{"compound": "MoP2", "space_group": "Cmc21", "system": "(010) surface, 16.7 Å film", "method": "vdW-DF2", "work function [eV]": 4.87}
{"compound": "SnGeSi", "space_group": "Cm", "system": "(010) surface, 8.4 Å film, hydrogen-capped", "method": "HSEsol", "theoretical smallest direct gap [eV]": 1.869}